DFT results

| formula | symmetry | method | remark | ΔHf [eV atom⁻¹] |
|---|---|---|---|---|
| LaAlGe | P-6m2 | MS1 | - | -0.74 |
| Au2In3Ag | R3m, No. 160 | DFT-PBEsol | - | -0.17 |
| GeZr3C3Sn | Pmm2, No. 25 | r²SCAN+rVV10 | - | -0.11 |
| TiAgCu4 | F-43m | PET-OMat-S (machine-learned potential) | - | -0.04 |
| Rb2LaBiTe4 | P2/m | vdW-DF2 | doubtful: it includes the strain energy of another functional's geometry | -1.13 |
| ordered Cd0.25Hg0.75Se | P-43m, No. 215 | PET-MAD-S 1.6 (machine-learned potential) | - | -0.38 |
| NbTiMoS6 | P3m1, No. 156 | MS-B86bl | doubtful: it includes the strain energy of another functional's geometry | -0.92 |
| ZrNi2Zn3 | P6/mmm | hybrid DFT (HSE06) | - | -0.32 |
| Ti3Ru | Pm-3n, No. 223 | hybrid DFT (HSE06) | doubtful: it includes the strain energy of another functional's geometry | -0.27 |
| Zn2SnGeN4 | I-4 | RPA@r²SCAN | - | -0.20 |
| Cr3Si-type Mo3Sn | - | rSCAN | doubtful: it includes the strain energy of another functional's geometry | 0.04 |
| HfSnO4 | Pmn21, No. 31 | DFT (r2SCAN) | - | -2.61 |